Calculated properties

* clean copper (111) surface, reaction HfCp(NMe2)3 → C11H22HfN3* + H* (by C-H scission; HfCp(NMe2)3 = (cyclopentadienyl)tris(dimethylamido)hafnium) at a full inhibitor layer of acetic acid (bound by AcOH → C2H3O2* + ½ H2; 6.7 per nm²), less one molecule per cell,, simulation cell cross-section 1.48 nm²: r²SCAN+rVV10 (remark: an unconfirmed saddle) QTAIM charge of the reacting Cu atom at the transition state 0.10 e, QTAIM charge of the reacting C atom at the transition state 0.51 e, QTAIM charge of the reacting H atom at the transition state -0.23 e
* Cu2O(100) with 5.6 bridging OH per nm² (a model of copper's native oxide), reaction Ru(chd)(CO)3 → C9H7O3Ru* + H* (by C-H scission; Ru(chd)(CO)3 = tricarbonyl(1,3-cyclohexadiene)ruthenium), 1.43 nm² cell: r²SCAN+rVV10 QTAIM charge of the reacting Cu atom at the transition state 0.62 e, QTAIM charge of the reacting O atom at the transition state -1.18 e, QTAIM charge of the reacting C atom at the transition state -0.36 e, QTAIM charge of the reacting H atom at the transition state 0.43 e